- InP (F-43m), ordered alloy with C substituting for 1 of 8 P atoms, In<sub>8</sub>P<sub>7</sub>C (F-43m), uncharged cell, stretched in the [111] direction with all other strains free to relax: r2SCAN separation of the indium–phosphorus neighbours most extended by the load at 0% applied tensile strain 2.591 Å, separation of the indium–phosphorus neighbours most extended by the load at 1% applied tensile strain 2.603 Å, separation of the indium–phosphorus neighbours most extended by the load at 2.5% applied tensile strain 2.622 Å, separation of the indium–phosphorus neighbours most extended by the load at 5% applied tensile strain 2.662 Å, separation of the indium–phosphorus neighbours most extended by the load at 7.5% applied tensile strain 2.714 Å, separation of the indium–phosphorus neighbours most extended by the load at 10% applied tensile strain 2.780 Å